We ran DFT-r2SCAN on CdSnGeZnO4 in Pm (+1.5% shear strain between [010] and [001]) and found that its computed smallest direct gap is 1.371 eV.